First-principles data

| formula | system | theory | remark | result |
|---|---|---|---|---|
| reaction Co(iPr-amd)2* → Co(CH3CH(CH3)NC(CH3)NC(CH3)CH3)(iPr-amd)* + H* on Co/Si-terminated CoSi(100) precovered with 1.9 N(CH3)2 per nm² | 1.56 nm² cell, iPr-amd: N,N'-diisopropylacetamidinate | RPBE//rev-vdW-DF2 | the barrier may be far too high, as the path may not begin at the reactant's lowest pose; may be bound too weakly, as this method favours another spin | energy of the transition state relative to the gas-phase reactant 4.79 eV; energy of the transition state less that on the clean surface, both relative to the gas 4.21 eV |
| gas-phase adduct of Ru(CH₂CHCH₂)₂ with CH₃CH₂I preceding oxidative addition to form Ru(CH₂CHCH₂)₂(C₂H₅)I | in the singlet electronic state | PBE0-D3(BJ)//ωB97X-D3(BJ) | not checked against measurements | enthalpy at 298 K relative to the separated reactants -81.6 kJ/mol |
| hydroxylated monoclinic HfO₂(-111) with 2.3 terminal and 2.3 bridging OH/nm² | reaction O-H* + Cu(acac)2 → O-Cu(acac)* + Hacac (first ligand exchange), slab model with a 1.31 nm² lateral cell | r²SCAN+rVV10 | crowded by its periodic images | zero-point correction to the activation barrier (from the adsorbed state) 0.00 eV; zero-point correction to the transition-state energy (relative to the separated reactants) 0.00 eV |
| the gas-phase insertion SiH3N(CH3)2 + SiHCl → CH3N(CH3)SiH2SiH2Cl | - | ωB97X-D3(BJ) | - | activation entropy at 298 K and 1 bar (from separated reactants, singlet path) -174.3 J/(mol K); zero-point contribution to the activation enthalpy (from separated reactants, singlet path) 6.3 kJ/mol |